Cd interstitial in a-Al<sub>2</sub>O<sub>3</sub>, Fermi level at mid-gap by r2SCAN+rVV10 on r2SCAN geometries (remark: not checked against measurements; a learned potential made the glass) -> q of the most stable charge state 2 e
Ge (Fd-3m), C on Ge's site at the 90° Shockley partial, Burgers vector 1/6⟨112⟩, line along ⟨110⟩, glide plane (111), core structure: glide set, with the double-period reconstruction, one defect per 16.1 Å of line by HSE06 on r2SCAN geometries (remark: not checked against measurements; an electronic state is unsure) -> thermodynamically stable defect charge state at the core, midgap Fermi level 0.00 e, thermodynamically stable defect charge state in bulk, midgap Fermi level 0.00 e
In interstitial in a-Al<sub>2</sub>O<sub>3</sub>, Fermi level at mid-gap by DD-PBE0 on r2SCAN geometries (remark: not checked against measurements; a learned potential made the glass) -> q of the most stable charge state 3 e
Ca interstitial in a-Si<sub>4</sub>O<sub>5</sub>N<sub>2</sub>, Fermi level at mid-gap by DFT (r2SCAN) (remark: not checked against measurements; a learned potential made the glass; no lower charge was tried) -> q of the most stable charge state 0.00 e
K interstitial in a-TiO<sub>2</sub>, Fermi level at mid-gap by DD-PBE0 on r2SCAN geometries (remark: not checked against measurements; a learned potential made the glass) -> q of the most stable charge state 1 e
Na interstitial in a-TeO<sub>2</sub>, Fermi level at mid-gap by PBEsol on r2SCAN geometries (remark: not checked against measurements; a learned potential made the glass) -> q of the most stable charge state 1 e
Ru interstitial in a-In<sub>2</sub>O<sub>3</sub>, Fermi level at mid-gap by PBEsol on r2SCAN geometries (remark: not checked against measurements; a learned potential made the glass; an electronic state is unsure; charge or spin leaves the guest in some cells) -> q of the most stable charge state 4 e
Cu interstitial in a-Ge<sub>2</sub>As<sub>3</sub>Se<sub>5</sub>, Fermi level at mid-gap by PBEsol on r2SCAN geometries (remark: not checked against measurements; a learned potential made the glass; the guest binds to a flaw of the glass in some cells) -> q of the most stable charge state 1 e
an extra Ca atom in hydrogenated amorphous silicon carbonitride (SiCN:H) with 39% H, Fermi level at mid-gap by HSE06 on r2SCAN geometries (remark: not checked against measurements; the glass is a bond-switching model; no lower charge was tried) -> q of the most stable charge state 0.00 e
interstitial Cu impurity in a-Si:H with hydrogen concentration of 10 at.%, Fermi level at mid-gap by DFT (r2SCAN) (remark: not checked against measurements; a learned potential made the glass) -> q of the most stable charge state 1 e
Ru interstitial in a-TiO<sub>2</sub>, Fermi level at mid-gap by HSE06 on r2SCAN geometries (remark: not checked against measurements; a learned potential made the glass) -> q of the most stable charge state 3 e
an extra Ga atom in hydrogenated amorphous silicon carbide (SiC:H) with 42% H, Fermi level at mid-gap by HSE06 on r2SCAN geometries (remark: not checked against measurements; the glass is a bond-switching model; no lower charge was tried) -> q of the most stable charge state 0.00 e
an extra Ir atom in amorphous Al2O3, Fermi level at mid-gap by HSE06 on r2SCAN geometries (remark: not checked against measurements; a learned potential made the glass) -> q of the most stable charge state 1 e
an extra Cu atom in amorphous ZrO2, Fermi level at mid-gap by DD-PBE0 on r2SCAN geometries (remark: not checked against measurements; a learned potential made the glass) -> q of the most stable charge state 1 e
elemental silicon (Si) (Fd-3m), interstitial oxygen atom at a 90° Shockley partial dislocation, Burgers vector 1/6⟨112⟩, line along ⟨110⟩, glide plane (111), core structure: glide set, with the single-period reconstruction, one defect per 15.4 Å of line by HSE06 on r2SCAN geometries (remark: not checked against measurements) -> thermodynamically stable defect charge state at the core, midgap Fermi level 0.00 e, thermodynamically stable defect charge state in bulk, midgap Fermi level 0.00 e
extra Ca atom in OSG (SiCOH) in which one quarter of the bridges are CH<sub>2</sub>, Fermi level at mid-gap by DFT (r2SCAN) (remark: not checked against measurements; the glass is a bond-switching model) -> q of the most stable charge state 2 e
Cd interstitial in a-SiO<sub>2</sub>, Fermi level at mid-gap by PBEsol on r2SCAN geometries (remark: not checked against measurements; a learned potential made the glass; no lower charge was tried) -> q of the most stable charge state 0.00 e
an extra In atom in amorphous SiBCN with 8% H, Fermi level at mid-gap by DD-PBE0 on r2SCAN geometries (remark: not checked against measurements; the glass is a bond-switching model; the guest binds to a flaw of the glass in some cells) -> q of the most stable charge state 1 e
amorphous SiOCN with 11% H and one added Cu atom, Fermi level at mid-gap by DD-PBE0 on r2SCAN geometries (remark: not checked against measurements; the glass is a bond-switching model) -> q of the most stable charge state 1 e
an extra Co atom in amorphous HfSiO4, Fermi level at mid-gap by HSE06 on r2SCAN geometries (remark: not checked against measurements; a learned potential made the glass) -> q of the most stable charge state 2 e
Al interstitial in a-TiO<sub>2</sub>, Fermi level at mid-gap by HSE06 on r2SCAN geometries (remark: not checked against measurements; a learned potential made the glass) -> q of the most stable charge state 3 e
interstitial Mg in Si-rich a-SiN:H (13 at.% H), Fermi level at mid-gap by PBEsol on r2SCAN geometries (remark: not checked against measurements; the glass is a bond-switching model; no lower charge was tried) -> q of the most stable charge state 0.00 e
an extra Rb atom in hydrogenated amorphous silicon carbonitride (SiCN:H) with 39% H, Fermi level at mid-gap by r2SCAN+rVV10 on r2SCAN geometries (remark: not checked against measurements; the glass is a bond-switching model) -> q of the most stable charge state 1 e
GaN (P63mc), Ni on Ga's site at the threading edge (a-type) dislocation, Burgers vector 1/3⟨11-20⟩, line along [0001], glide plane (1-100), core structure: 5/7 ring, one defect per 10.4 Å of line by HSE06 on r2SCAN geometries (remark: not checked against measurements) -> lowest-formation-energy charge state in the dislocation core, E<sub>F</sub> − E<sub>V</sub> = 51% of E<sub>g</sub> 1 e, most stable charge state in the bulk with the Fermi level 51% of the way up the gap 0.00 e, charge transition level ε(+1/0) at the dislocation core, relative to the bulk VBM 1.68 eV, bulk defect level (0/-1) above E<sub>v</sub> 1.67 eV